Within HSE06 ΔSCF on r2SCAN+rVV10 geometries, a surface Ge atom (bonded to 4 Ge, and to Zr of the adsorbate; 1.7 Å below the adsorbate-free surface's top heavy atom) beside the adsorbed product of the step Zr(NMe2)4 → Zr(NMe2)3* + NMe2* on Ge(100)-p(2×2) (clean, buckled dimers) (coverage 0.78 per nm²) (remark: its lab check passed, but had no case like this; a 3p hole stands in for the 3d one; the product may have lower forms) is found to have a Ge 3d5/2 binding energy (referenced to the vacuum level of the adsorbate-free surface, calibrated to one measured line) of 33.80 eV and a ΔBE(Ge 3d5/2) vs. the substrate peak of -0.03 eV.
Within HSE06 ΔSCF on r2SCAN+rVV10 geometries, a surface Ge atom (bonded to 2 Si and Ge, and to Si of the adsorbate; 0.5 Å below the adsorbate-free surface's top heavy atom) beside reacted Si2Cl6 (split into Cl5Si2 (on Ge) and Cl (on Si)) on bare Si0.5Ge0.5(100) in the p(2×2) buckled-dimer reconstruction (coverage 0.82 per nm²) (remark: its lab check passed, but had no case like this; one random arrangement of the alloy; a 3p hole stands in for the 3d one; other products may be lower) is found to have a Ge 3d5/2 binding energy (referenced to the vacuum level of the adsorbate-free surface, calibrated to one measured line) of 34.24 eV and a ΔBE(Ge 3d5/2) vs. the substrate peak of 0.30 eV.